Computed values

r²SCAN+rVV10 run on K3Ba2La3Pt4Zn4C12 (P3m1, #156) finished: average volume per atom = 20.5 Å³ per atom
r²SCAN+D4 run on rhombohedral GST-124 finished: bulk modulus B_0 = 31 GPa
r²SCAN run on Mg3WN4 (Pm, #6) finished: ρ_calc = 5.03 g/cm^3, formation energy ΔE_cp relative to the most competing phases = 25 meV atom⁻¹, cohesive energy = 5.08 eV atom⁻¹
r²SCAN run on Zr3Ni2Si3 (10-10) (P-62m, #189), non-spin-polarized finished: surface energy σ = 1.79 J/m²
r²SCAN run on ZrNiGe (201) (Pnma, #62), non-spin-polarized finished: surface energy σ = 2.12 J/m²
r²SCANh run on Cd2Zn3I8 (P21/m) finished: net spin moment = 0.00 μB/atom
r²SCAN run on Mo3As (P4/nmm, #129) finished: G-modulus = 112 GPa, Young's modulus E = 276 GPa
r²SCANh run on ordered In0.5Al0.5N (Pmc21, #26) finished: theoretical bandgap energy = 2.48 eV; vs experiment: In0.5Al0.5N (alloy, wurtzite, P63mc): optical gap 2.56 eV (film, sputtered on sapphire, degenerate n-type 10^20-10^21 cm-3, Burstein-Moss shifted)
r²SCAN run on Pt2NiGa (Pmmn) finished: ρ_calc = 15.58 g/cm^3, formation energy ΔE_cp relative to the most competing phases = 44 meV atom⁻¹, cohesive energy = 5.14 eV atom⁻¹, density of states at the Fermi energy = 0.62 per eV per atom
r²SCAN run on molybdenum monocarbide (MoC) (I41md, #109), (112) facet finished: surface energy σ = 3.57 J/m²
r²SCAN run on Ba2Sc8Mg7Zr16C19 (P3m1, #156) (remark: the magnetic order is undecided) finished: net spin moment = 0.02 μB/atom
r²SCAN+rVV10 run on Ba6WH6O6 (R-3, #148) finished: splitting between the lowest and next conduction bands at the conduction band minimum = 0.89 eV, minimum splitting between the top two valence bands near the VBM = 0.61 eV, minimum eigenvalue of the hole effective-mass tensor = 0.78 m_e, largest principal effective mass of holes = 1.22 m_e, splitting between the spin-up and spin-down valence band maxima = 0.00 eV, energy separation between the highest and second-highest valence bands at the VBM k-point = 0.80 eV
r²SCAN run on Ca13Pb2Ti15Tc2O48 (P1, #1) (remark: the magnetic order is undecided) finished: largest atomic magnetic moment = 3.34 μ_B, E(lowest non-FM order) − E(FM) = -25 meV per magnetic atom
HSE run on MgCdPN3 (Pna21) finished: theoretical min. direct gap = 3.67 eV, theoretical fundamental gap including spin–orbit effects = 3.00 eV
r²SCAN run on Fe10BeZn (P4/mmm, #123) finished: average volume per atom = 11.5 Å³ per atom
r²SCANh run on Cu3AuTiTe4 (P-43m, #215) finished: net spin moment = 0.00 μB/atom